First-principles data

interstitial F in the subsurface of Al-terminated RuAl(100) (most favorable subsurface site in the top 2.15 Å for the most weakly adsorbed atom at a coverage of 5.6 F atoms per nm² (4 per supercell), the rest left on the surface) was studied in RPBE on rescaled rev-vdW-DF2 geometries (remark: the same calculation in rev-vdW-DF2 missed its lab check on pure metals; metastable, as a structure with another adatom moved lies lower; reference state: has an imaginary mode, so a lower structure may lie near), where its ΔE vs. F(ads) equals 5.23 eV.